Computed values

ZnPo (zinc polonide) (space group P6₃mc) was studied in HSE06, where its calculated minimum vertical gap between the valence and conduction bands equals 0.54 eV and its calculated band-gap energy (incl. SOC) equals 0.00 eV.